DFT results

When CrMnAl2 (P4mm, tetragonal) is calculated with DFT (r2SCAN) (remark: metallic, and in good metals electrons carry most of the heat), the bulk/shear modulus ratio is 1.22, the longitudinal elastic wave velocity (v_l) is 6.36 km s⁻¹, the shear wave velocity is 3.98 km s⁻¹, the average acoustic velocity is 4.38 km s⁻¹, the θ_D is 544 K and the glass limit of κ_lat is 1.4 W/(m·K).

We ran DFT (r2SCAN) on TiCoP (Pnma, orthorhombic) (remark: metallic, and in good metals electrons carry most of the heat) and found that its bulk/shear modulus ratio is 1.59, its longitudinal elastic wave velocity (v_l) is 8.08 km s⁻¹, its shear wave velocity is 4.73 km s⁻¹, its average acoustic velocity is 5.24 km s⁻¹, its θ_D is 682 K and its glass limit of κ_lat is 1.9 W/(m·K).